First-principles data

hcp lead in #194, hexagonal close-packed starting structure | r2SCAN meta-GGA | lowest ω_opt(Γ) (< 0 if imaginary): 19.43 cm^-1
SrMgCu2Ag2 in #164 | DFT (PBEsol) | lowest ω_opt(Γ) (< 0 if imaginary): 61.47 cm^-1